SiH2I2(ad) → SiHI2(ad) + H(ad) on RuSi(110) (CsCl prototype, Ru/Si-terminated) with CO precoverage 6.2 nm⁻², lateral cell area: 0.97 nm² by r2SCAN+rVV10//rev-vdW-DF2 (remark: not checked against measurements; it may split as it lands) -> reaction energy (each species adsorbed separately) -0.60 eV
Ta3N5 glass, reaction Ta-N + H2S → Ta-SH + H-N of one molecule with one Ta-N bond, one bond selected for low ETS, r = 2.06 Å, CN(attacked Ta) = 6 N, CN(leaving N) = 3 Ta, θ(Ta–N–Ta) = 100° and 144° relative to the bond by rev-vdW-DF2 on r2SCAN+rVV10 geometries (remark: the same calculation in r2SCAN+rVV10 missed its lab check on reaction energies; a learned potential made the glass; other bonds change too; the search is unsure in glasses with a metal; the molecule falls apart with no barrier; includes a lasting rearrangement of the glass; the search may have missed a lower form) -> reaction energy (from the free gas and the empty glass, negative if favourable) 0.45 eV